Computed values

[GGA-PBEsol] tetragonal HoOs2Sn2 in I4/mmm, #139, at 1 gigapascals: volume strain ε_V = -0.826 %
[LDA] Al4SSe2Te, 2D sheet, +6% in-plane biaxial strain (remark: doubtful): ionization energy = 5.77 eV